Simulation summary

| Crystal | Space group | Method | Result |
|---|---|---|---|
| tetragonal La2C | #123 | DFT-PBEsol | formation energy 0.1 eV per atom |
| Cs3SO4F | P-43m | MN15-L | theoretical band gap 3.9 eV |
| rhombohedral Cd2Hg3Te5 | #160 | DFT-HSE06 | theoretical smallest direct gap 0.388 eV |
| tetragonal W2Mo2GeSi7 | #99 | BEEF-vdW | formation energy -0.3 eV per atom |